First-principles data

With HSE06, we obtain for Sb_Cu in SrCuO₂ (space group Cmcm) (sublattice concentration 1/8) a N(E) within ~0.4 eV of EF of 0.141 states/eV per atom.
With N12, we obtain for Na₂MnSnO₄ (space group P2/m) a N(E) within ~0.4 eV of EF of 0.153 states/eV per atom, a degree of spin polarisation around EF of 81.59 % and a largest single-site spin moment (m_max) of 4.357 Bohr magnetons.
With r2SCAN+SOC, we obtain for La_Th in Th₂Al₂C₃ (space group Pnnm) (sublattice concentration 1/8) a N(E) within ~0.4 eV of EF of 0.215 states/eV per atom.
Calculations on Zn_Co (6-fold site) in inverse spinel nickel cobaltite (space group Imma) (sublattice concentration 1/8) with r2SCAN yield a N(E) within ~0.4 eV of EF of 0.412 states/eV per atom, a degree of spin polarisation around EF of 15.16 %, a net spin magnetisation per cell of 15.03 Bohr magnetons and a largest single-site spin moment (m_max) of 2.385 Bohr magnetons.
With MS-PBEl, we obtain for CaMgCu (space group Pbcm) a N(E) within ~0.4 eV of EF of 0.494 states/eV per atom.
With LDA, we obtain for indium(III) antimonide-IV (space group Cmcm) a N(E) within ~0.4 eV of EF of 0.377 states/eV per atom.
With r2SCAN, we obtain for Nᵢ⁰ in CaMg₄Ag₂ (space group P4₂/mnm) (supercell size: 28 atoms) a N(E) within ~0.4 eV of EF of 0.378 states/eV per atom.
With PBEsol, we obtain for Sn_Si in CaZnSi (space group P6₃/mmc) (12.5% Sn-doped) a N(E) within ~0.4 eV of EF of 0.275 states/eV per atom.
With HSE12, we obtain for Al_Ga (next to 4 Co and 4 Fe) in FeCo₃Ga₄ (space group P4/mmm) (25% Al-doped) a N(E) within ~0.4 eV of EF of 0.233 states/eV per atom, a degree of spin polarisation around EF of -27.66 %, a net spin magnetisation per cell of 6.757 Bohr magnetons and a largest single-site spin moment (m_max) of 2.706 Bohr magnetons.
With rev-vdW-DF2, we obtain for ScRuGa (space group P6̄2m) a N(E) within ~0.4 eV of EF of 0.552 states/eV per atom.
With PBEsol, we obtain for Ti₃Bi (space group I4/mcm) a N(E) within ~0.4 eV of EF of 1.063 states/eV per atom, a G_Hill of 48.90 GPa, a polycrystalline Young's modulus (Hill) of 127.0 GPa, a C11 of 200.7 GPa, a C12 of 73.91 GPa and a C13 of 52.08 GPa.
Calculations on Sr2Zn3Al (space group P-6m2) with BLYP yield a N(E) within ~0.4 eV of EF of 0.675 states/eV per atom.
With rMS-RPBEl, we obtain for a neutral Mg-on-Au antisite in BaMgAuAg (space group R3m) (32-atom cell) a N(E) within ~0.4 eV of EF of 0.494 states/eV per atom.
Calculations on Ru2Co3NiAl6 (space group Pmmm) with HSEsol yield a N(E) within ~0.4 eV of EF of 0.205 states/eV per atom.
Calculations on Va_Cu⁰ (next to 4 Cu and 8 Pt) in Pt₄Cu₃Sn (space group I4/mmm) (supercell size: 32 atoms) with r2SCAN yield a N(E) within ~0.4 eV of EF of 0.386 states/eV per atom.
With WC, we obtain for Cu_Cr in C15 NbCr₂ (sublattice concentration 1/16) (remark: doubtful: the average over energy may be far from the value at the Fermi level itself, and can even change the other way) a N(E) within ~0.4 eV of EF of 1.069 states/eV per atom.
Calculations on Cu_Co in YTi₂Co₂ (space group I4/mmm) (sublattice concentration 1/10) with rMS-RPBEl yield a N(E) within ~0.4 eV of EF of 0.803 states/eV per atom.
With PBEsol, we obtain for Hf_Ti (site 2 of 2) in Ba₂LaTi₃O₉ (space group P2/m) (sublattice concentration 1/6) a N(E) within ~0.4 eV of EF of 0.229 states/eV per atom.
With PBEsol, we obtain for As_Si (next to 4 Si, 7 Ti and 1 V) in Ti₇VSi₈ (space group Pmmm) (sublattice concentration 1/16) a N(E) within ~0.4 eV of EF of 0.645 states/eV per atom.
With PBEsol, we obtain for a neutral Ga vacancy in FeCoGa2 (space group P4/mmm) (32-atom cell) a N(E) within ~0.4 eV of EF of 0.841 states/eV per atom, a degree of spin polarisation around EF of -27.25 % and a largest single-site spin moment (m_max) of 1.616 Bohr magnetons.
Calculations on In_Si in Sc₇Si₂Te₂ (space group Imm2) (sublattice concentration 1/6) with OFR2 yield a N(E) within ~0.4 eV of EF of 0.976 states/eV per atom.
Calculations on Ag₅Al₃ (space group Cm) with HISS yield a N(E) within ~0.4 eV of EF of 0.177 states/eV per atom.
With TM, we obtain for a neutral Pt-on-Al antisite in PtCuAl2 (space group Fm-3m) (32-atom cell) a N(E) within ~0.4 eV of EF of 0.265 states/eV per atom.
With HISS, we obtain for Fe_Bi in Ti₄SnBiN₂ (space group P6̄m2) (sublattice concentration 1/4) a N(E) within ~0.4 eV of EF of 0.338 states/eV per atom, a degree of spin polarisation around EF of 1.36 % and a largest single-site spin moment (m_max) of 3.264 Bohr magnetons.